DFT results

r²SCAN run on a-InGaZnO4 obtained at a quenching rate of 270 K ps⁻¹, Ga atom (bonded to 5 O at 1.89 to 2.09 Å), non-defective cell, melt-quench realization 4 (remark: such values missed their lab check; a learned potential made the glass) finished: quadrupole coupling C_Q of ⁷¹Ga = 15.9 MHz, field-gradient asymmetry η = 0.62